First-principles data

Calculations on Sn2SrBa2Sb4(010) in C2/m (5.3-Å-thick slab) with LDA yield a conduction band minimum below the vacuum level of 3.05 eV.
Calculations on a 2D sheet of Ga4TeSeS2 in Pm (3-layer slab) with r²SCAN+D3(BJ) (remark: doubtful) yield a conduction band minimum below the vacuum level of 3.65 eV.
Calculations on a (010) thin film of AlAgTe2 (~9 Å thick ({110} of the parent cubic lattice), outermost Te replaced by S) with HSE06 yield a conduction band minimum below the vacuum level of 4.16 eV.
With SG4, we obtain for the (100) surface of CsRbH2Cl4 in I422 (7.2 Å film) a conduction band minimum below the vacuum level of 1.50 eV.
With HISS, we obtain for the (11-20) surface of MgCd3Se3Te in P3m1 (4.4 Å film) a conduction band minimum below the vacuum level of 3.23 eV.
With TM, we obtain for ZnCsAs(010) in C2/m (10.4-Å-thick slab) a conduction band minimum below the vacuum level of 2.22 eV.
With HISS, we obtain for the (11-20) surface of Sr2Ag2PBi in P3m1 (6.9 Å film) a conduction band minimum below the vacuum level of 2.66 eV.
Calculations on the (110) surface of K2LiInAs2 in Cmce (4.9 Å film) with HSE06 yield a conduction band minimum below the vacuum level of 2.33 eV.
Calculations on the (110) surface of B-Ta2O5 in C2/c (9.1 Å film) with MS2 yield a conduction band minimum below the vacuum level of 3.50 eV. In the lab, Ta2O5 (phase not stated) shows an electron affinity of 3.3 eV.
With SCAN+rVV10, we obtain for the (100) surface of CsCNSe in Pnma (12.1 Å film) a conduction band minimum below the vacuum level of 1.33 eV.
With HISS+SOC, we obtain for AlGa3PSb3(11-20) in P3m1 (8.4-Å-thick slab) (remark: doubtful: this k-mesh is coarse for a metal) a conduction band minimum below the vacuum level of 3.75 eV.
Calculations on Al3GaInP5(11-20) in R3m (5.9-Å-thick slab) with LAK yield a conduction band minimum below the vacuum level of 4.82 eV.
With HSE06, we obtain for CdMgTe2(11-20) in R3m (4.6-Å-thick slab) a conduction band minimum below the vacuum level of 2.98 eV.
With r²SCAN, we obtain for Cd replacing Ga in a sheet of GaSF (substituted fraction x = 1/12) (remark: doubtful) a conduction band minimum below the vacuum level of 8.49 eV.
With r²SCAN+rVV10, we obtain for CuScSrTe3(110) in Cmcm (8.0-Å-thick slab) a conduction band minimum below the vacuum level of 3.44 eV.
With sX-LDA, we obtain for Hg2SnCs2Te4(010) in C2/m (7.0-Å-thick slab) a conduction band minimum below the vacuum level of 2.70 eV.